First-principles data

DFT-r2SCAN predicts that Zr₄CoGa (P4/mcc) has a nearest neighbours (Ga–Ga) of 2.72 Å and a nearest neighbours (Zr–Co) of 2.72 Å. DFT-r2SCAN predicts that MgMnPa2O8 (C2) has an electrons per atom (filled shells, Mn 3d) of 4.8, a band centre from the valence band top (filled shells, Mn 3d) of -3.02 eV, an electrons per atom (filled shells, Pa 6d) of 1.5, a band centre from the valence band top (filled shells, Pa 6d) of -3.49 eV, an electrons per atom (filled shells, Pa 5f) of 1.4 and a band centre from the valence band top (filled shells, Pa 5f) of -1.97 eV. r2SCAN+U gives LiNiIrO₄ (Imma) a hole mass (along b) of 0.94 m_e, a hole mass (along c) of 2.1 m_e and a hole mass (along a) of 2.6 m_e. r2SCAN+U predicts that CaNiPtO₄ (Imma) has a field gradient Vzz (Ca) of -1.64 ×10²¹ V/m², a field gradient's asymmetry (Ca) of 0.59, a quadrupole coupling size (Ca) of 1.62 MHz, a highest NQR line (Ca) of 0.334 MHz, a field gradient Vzz (Ni) of 6.48 ×10²¹ V/m² and a field gradient's asymmetry (Ni) of 0.14. DFT-HSE06 predicts that AgPd₄O₈ (R3̄m) has a computed band gap of 0.00 eV. r2SCAN+rVV10 gives C₁₆H₁₄N₂O₅ (P1̄) an energy above hull of 377 meV/atom, a cohesive energy of 4.98 eV/atom and a density of 1.53 g/cm³. r2SCAN+rVV10 gives Rb₂PaUTe₄ (P2/m) a states at Fermi level with spin-orbit coupling of 0.37 per eV per atom. DFT-r2SCAN gives Hf₃Ga (Pm3̄m) an absorption of a small sphere in water (400 to 700 nm) of 14 μm²/μm³ and an absorption of a small sphere in water (700 to 1350 nm) of 3.9 μm²/μm³.